Simulation summary

InScZnO4 (R3m), -2% (0001) biaxial strain by DFT (r2SCAN) => relative change in the (0001) interplanar spacing 1.610 %